Q: What does PBEsol ΔSCF on r2SCAN+rVV10 geometries give for an O atom (in C8H10O2Ru; bonded to C, and to Ru of the surface; one of 2 alike) of reacted tricarbonyl(2,3-dimethylbutadiene)ruthenium (split into C8H10O2Ru (on Al and Ru) and CO (on Ru)) on bare RuAl(110) (coverage 1.00 per nm²) (remark: its lab check passed, but had no case like this; other products may be lower)?
A: The O 1s binding energy (referenced to the Fermi level, calibrated to one measured line) is 530.90 eV.

Task: estimate the LAK on r2SCAN geometries result for an O atom (bonded to 1 In and 2 Ga; 2.78 Å from the defect) at an O vacancy (charge 0; the missing O was bonded to 1 In, 2 Ga and 1 Zn; nearest metals Ga at 1.6 Å, In at 1.7 Å, Ga at 2.5 Å, Zn at 2.6 Å and In at 3.8 Å) in amorphous In-Ga-Zn oxide (In:Ga:Zn = 1:2:1) (remark: such values missed their lab check; a learned potential made the glass).
Answer: NQCC C_Q for ¹⁷O 4.56 MHz

Task: estimate the B2GP-PLYP-D3(BJ)//ωB97X-D3(BJ) result for the gas-phase dissociative electron attachment e⁻ + MoO2Cl(OEt) → MoO2Cl + OEt⁻ (remark: not checked against measurements).
Answer: 0 K thermochemical limit for the reaction 2.79 eV

Task: estimate the HSE06 on r2SCAN geometries result for a Ga atom (neighbours O at 1.82, 1.86, 1.90 and 1.99 Å; nearest metal Ga at 2.93 Å; 1.94 Å from the defect) at an O vacancy (charge +1; the missing O was bonded to 3 Ga; nearest metals Ga at 1.8 Å, Ga at 1.9 Å, Ga at 2.9 Å, Zn at 3.7 Å and Ga at 3.7 Å) in amorphous GaZnO_x (Ga/Zn = 5/1) (remark: a learned potential made the glass; this form is never the stable one in HSE06).
Answer: s-orbital spin population in the atom's PAW sphere 0.011 electrons, on-site p spin magnetisation within the PAW radius 0.014 electrons and l = 2 spin population in the atom's PAW augmentation sphere 0.009 electrons

Q: What does ωB97M-V//ωB97X-D3(BJ) give for gaseous ZrMeCl2 (name: dichloro(methyl)zirconium) (remark: a ground state's spin is unsure)?
A: The ΔE for anion relaxation from the neutral equilibrium structure is -0.07 eV.

Q: What does LAK on r2SCAN geometries give for an In atom (bonded to 5 O; 3.65 Å from the defect) at an O vacancy holding one H (charge -1; as H on metal; the missing O was bonded to 2 In and 2 Zn; nearest metals Zn at 2.1 Å, In at 2.2 Å, In at 2.3 Å, Zn at 2.3 Å and Ga at 3.4 Å) in low-density amorphous InGaZnO4 (5.24 g/cm³) (remark: such values missed their lab check, which had only other elements; a learned potential made the glass; it may ionize in a larger cell; metals trap two of the electrons, and in HSE06 such forms are almost never as stable as charge +1; the sign means little, as η is near 1)?
A: The ¹¹⁵In quadrupole coupling C_Q (eQV_zz/h) is 186 MHz.

Task: estimate the r2SCAN+rVV10 result for polar orthorhombic (Pca21) HfO2 with Gd on 3.12% of the cation sites, Sc on 3.12% of the cation sites and compensating vacancies on 1.56% of the O sites (stress-free, one quasi-random Hf30GdScO63 cell, uniform polarization reversal with oxygen crossing the cation planes, through Pbcm).
Answer: average displacement of the anions with respect to the cations 0.700 Å and path-averaged Z* per anion -2.03 e

Task: estimate the PBEsol on r2SCAN geometries result for the model's only O atom bonded to four Ta in the amorphous Ta2O5 in a stack of non-crystalline Ta2O5 confined between the (001) faces of two TiN electrodes (remark: atoms' shifts narrowly missed their lab check; one small model of the interface; the shift's zero is unsure by a few tenths of an eV).
Answer: initial-state O 1s binding-energy shift (relative to the mean line 3 to 5.5 Å from the metal in the amorphous Ta2O5) 0.31 eV

Task: estimate the r2SCAN result for the C54 TiSi2(001) / C11b WSi2(110) junction (listed from the bottom up, strained by up to 2.7%, close-packed rows parallel, with a the shortest axis and c the longest) (remark: this method missed its lab check; an idealized interface).
Answer: adhesion energy of WSi2 on TiSi2 4.29 J/m²

Task: estimate the r2SCAN result for an O atom (bonded to 2 In and 1 Ga at 1.79 to 2.16 Å) in a-InGaZnO (In:Ga:Zn = 4:2:3) (defect-free, quenched sample 1) (remark: such values missed their lab check; a learned potential made the glass; the sign means little, as η is near 1).
Answer: NQCC C_Q for ¹⁷O -3.25 MHz and quadrupolar asymmetry parameter ηQ 0.92

Q: What does HSE06 on r2SCAN geometries give for a Zn atom (neighbours O at 1.96, 1.98, 2.01 and 2.12 Å; H at 1.76 Å; nearest metal Zn at 2.68 Å; 1.76 Å from the defect) at interstitial H (charge 0; as H on metal; nearest metals Zn at 1.7 Å, Zn at 1.8 Å, Zn at 2.9 Å, Zn at 3.2 Å and Zn at 3.2 Å) in amorphous InZnO_x (In/Zn = 1/5) (remark: a learned potential made the glass; the isotropic part lacks core polarization; this form is never the stable one in HSE06)?
A: The isotropic ⁶⁷Zn hyperfine coupling constant is -47.5 MHz, the smallest-magnitude ⁶⁷Zn A-tensor principal component is -36.0 MHz, the ⁶⁷Zn hyperfine coupling Ayy (intermediate-magnitude principal value) is -44.1 MHz and the principal ⁶⁷Zn HFCC (largest in magnitude) is -62.4 MHz.

Task: estimate the RPBE result for a single Zn adatom on the Zn(0001) surface (remark: the same calculation in r2SCAN+rVV10 missed its lab check on barriers).
Answer: Ed (hopping, easiest direction) 0.018 eV